| Formula | Symmetry | Theory | Computed band gap [eV] | experimental value |
|---|---|---|---|---|
| BiTeBr (bismuth tellurobromide) | P3m1 | HSE06+D3 | 1.59 | optical gap = 0.55 eV (E parallel to c) |
| Li2GaAlO4 | C2/m | HSE06 | 6.73 | - |